Simulation summary

At the HISS level, a strontium-for-barium substitution (site 1 of 2) in 6H-BaRuO3 (1 out of 6) shows a density of states within about 0.4 eV of the Fermi level of 0.187 states/eV per atom. At the DFT (r2SCAN) level, HgZn2S2Se (R3m) shows a hole mass (harmonic mean over directions) of 0.258 m_e. According to DFT (PBEsol), the (100) surface of Mn3Ni (I4/mmm) (7.0 Å film) (remark: doubtful) has a mean distance to the nearest neighbour of 2.407 Å, a distance between the film's outermost nuclei of 5.351 Å and a shortest distance between two atoms of 2.383 Å. According to DFT (PBEsol), a neutral scandium vacancy defect in Sc2AgGa2 (P4/mbm) (periodic cell with 30 atoms) has a density of states within about 0.4 eV of the Fermi level of 0.677 states/eV per atom. According to PET-OMAD-S (machine-learned potential), a neutral indium-on-ruthenium antisite (next to 4 In, 6 Ru and 4 Zr) in Zr2Ru3In (P4/mmm) (24-atom host supercell, chemical potentials taken from the elemental phases) has a defect formation energy of 1.47 eV. At the DFT (PBEsol) level, a (11-20)-oriented InAl3P2As2 surface (R3m) (10.0 Å thick film) shows a surface energy of 0.79 J/m2. According to r²SCAN+D3(BJ), Sr4Zn4BiAs3F4 (I4mm) (remark: doubtful: it includes the strain energy of another functional's geometry) has an energy of mixing from SrZnBiF and SrZnAsF in the P4/nmm structure of 14.54 meV/atom. According to DFT (LDA), a titanium-for-vanadium substitution (site 2 of 3) in Ba5V5O14 (P-3m1) (1 out of 5) has a density of states within about 0.4 eV of the Fermi level of 0.419 states/eV per atom, a spin polarisation near the Fermi level of 31.64 %, a net spin moment of the cell of 3.955 μB and a largest spin moment on one atom of 1.345 μB. At the DFT (r2SCAN) level, a neutral arsenic vacancy defect (site 2 of 2) in In3PAs2 (P21) (periodic cell with 24 atoms) shows a mean outward shift of the defect site's first shell of neighbours of -0.161 Å and a largest shift of a host atom of 0.611 Å. At the TASK level, the (110) surface of CrAl (Imma) (3.7 Å film) shows a density of states within about 0.2 eV of the Fermi level of 0.663 states/eV per atom. At the PET-MAD-S 1.6 (machine-learned potential) level, Ca4BiTe2I (I4/mmm) shows a bulk modulus of 36 GPa. According to DFT (r2SCAN), a neutral vanadium vacancy defect in CrV2WN4 (P-6m2) (periodic cell with 32 atoms) (remark: doubtful: the run may have ended in a false, metastable or unconverged electronic or spin state) has a spin polarisation near the Fermi level of 23.90 %. According to HISS+SOC, a (0 1 0)-oriented Ag2HgSiSe3Te surface (Cm) (12.5 Å thick film) has an ionization energy of 6.35 eV. At the hybrid DFT (HSE06) level, In2Ga2PAs3 (P1) shows a theoretical widest gap near the Fermi level of 0.961 eV and a theoretical gap between filled and empty levels of 0.961 eV. According to MACE-MPA-0 (machine-learned potential), a selenium-for-phosphorus substitution in Ga3Al3N4P2 (P-4m2) (1 out of 8) has a substitution energy of -0.16 eV. At the HISS+SOC level, a (1 0 0)-oriented MgIrZn2 surface (I4/mmm) (3.8 Å thick film) (remark: doubtful) shows a work function of 3.12 eV.